{"formula": "freestanding (-111)-oriented monoclinic HfO2 (P21/c) thin film with a thickness of 6 cation layers", "case": "bare, doped with 1 Mg for Hf and 1 O vacancy per 44 Å² cell, dopants in the second cation layer", "xc": "one-shot HSE06 on r2SCAN+rVV10 orbitals and geometries", "remark": "not checked against measurements; includes a move of the O vacancy to the surface", "energy of solution of Mg from B1 MgO, releasing monoclinic HfO2 [eV per Mg]": 1.285}
{"formula": "wurtzite ZnO (0001) slab model (space group P63mc, 7 cation layers, no substrate)", "case": "2×2 cell, with 2 × (OH⁻ added on the positive face and H⁺ added on the negative face), doped with 1 Mg for Zn per 36 Å² cell, dopants in the middle layers", "xc": "r2SCAN on r2SCAN+rVV10 geometries", "remark": "not checked against measurements", "solution energy (taking up rock-salt MgO and giving off wurtzite ZnO) [eV per Mg]": 0.195}
{"formula": "freestanding Hf0.5Zr0.5O2 membrane with (100) faces and 6 cation layers, derived from the polar oIII polymorph (Pca2_1)", "case": "polar axis c, Hf and Zr in alternate planes, 1×2 cell, bare, doped with 1 Mg for Hf and 1 O vacancy per 51 Å² cell, dopants in the middle layers", "xc": "r2SCAN+rVV10", "remark": "not checked against measurements; the doped film is only metastable; includes a rearrangement of a face", "energy of solution of Mg from B1 MgO, releasing monoclinic HfO2 [eV per Mg]": 1.575}